formula  space group  method  result
Li2AlF5  Immm  DFT-PBEsol  formation energy from the elements -3.27 eV per atom
Cs2KBiF6  Fm-3m  HSE06, of the electrons alone, at long wavelengths  Δn 0.000; refractive index 1.482
Cu2Sn3S7  P63  DFT (r2SCAN)  net spin moment 0.00 μB/atom
CaSn2N2  P-3m1  hybrid DFT (HSE06)  calculated VBM–CBM gap 2.03 eV